Computed values

Task: estimate the RPBE ΔSCF on r2SCAN+rVV10 geometries result for a surface W atom (bonded to 10 W, and to P of the adsorbate; level with the adsorbate-free surface's top heavy atom) beside reacted BuPO3H2 (split into C4H10O2P (on W) and OH (on W)) on bare (110)-oriented tungsten surface (coverage 0.67 per nm²) (remark: its lab check passed, but had no case like this; other products may be lower).
Answer: W 4f7/2 binding energy (referenced to the Fermi level, calibrated to one measured line) 30.91 eV and ΔBE(W 4f7/2) vs. the substrate peak -0.48 eV